- gas-phase reaction WO2Cl2 + HN(CH3)2 → WO2(N(CH3)2)Cl + HCl: ωB97M-V//ωB97X-D3(BJ) Eckart tunneling factor at the highest transition state (100 °C) 1.1, Eckart tunneling factor at the highest transition state (200 °C) 1.1, Eckart tunneling factor at the highest transition state (300 °C) 1, Eckart tunneling factor at the highest transition state (400 °C) 1
- gas-phase protolysis Pt(CH3)2(cod) + (CH3)3CNH2 → Pt((CH3)3CNH)(CH3)(cod) + CH4, cod: 1,5-cyclooctadiene: ωB97M-V//ωB97X-D3(BJ) Eckart tunneling factor at the highest transition state (100 °C) 11, Eckart tunneling factor at the highest transition state (200 °C) 3.5, Eckart tunneling factor at the highest transition state (300 °C) 2.2, Eckart tunneling factor at the highest transition state (400 °C) 1.7
- metathesis reaction Pt(CH3)Cl(CO)2 + Al(CH3)3 → Pt(CH3)2(CO)2 + Al(CH3)2Cl in the gas phase: ωB97M-V//ωB97X-D3(BJ) Eckart tunneling factor at the highest transition state (100 °C) 1, Eckart tunneling factor at the highest transition state (200 °C) 1, Eckart tunneling factor at the highest transition state (300 °C) 1, Eckart tunneling factor at the highest transition state (400 °C) 1
- IrCl3 + CH4 → IrH(CH3)Cl3 (gas phase, oxidative addition): ωB97M-V//ωB97X-D3(BJ) Eckart tunneling factor at the highest transition state (100 °C, triplet path) 1.4, Eckart tunneling factor at the highest transition state (200 °C, triplet path) 1.2, Eckart tunneling factor at the highest transition state (300 °C, triplet path) 1.2, Eckart tunneling factor at the highest transition state (400 °C, triplet path) 1.1